BaCdSe2 [P63/mmc] / SG4 (remark: without LO-TO splitting) / maximum zone-center phonon frequency (no LO-TO splitting): 177 1/cm
GaAlP2 [R3m], -0.75% biaxial strain parallel to (0001) / r2SCAN / lowest q = 0 optical phonon frequency ν_opt (minus sign if imaginary): 100.3 1/cm
VRuCoSi3 [R3m] / LDA / density of electronic states g(E) within roughly 0.2 eV on either side of the Fermi level: 0.725 states/eV per atom
Pd3Cu [P63/mmc] / PBEsol / atomic volume: 14 Å3/atom
ZrSeTe [P-3m1] / rVV10 / density of electronic states g(E) within roughly 0.2 eV on either side of the Fermi level: 0.221 states/eV per atom
Pb3Si2C3 [Fmm2] / vdW-DF2 / formation energy: 0.7 eV atom⁻¹
InGa2Al2P5 [Imm2] / MS-PBEl / theoretical lowest direct band-gap energy E_dir: 1.991 eV
InSbO4 [Cmcm], using the InAsO4 cell parameters / r2SCAN (remark: without LO-TO splitting) / maximum zone-center phonon frequency (no LO-TO splitting): 805 1/cm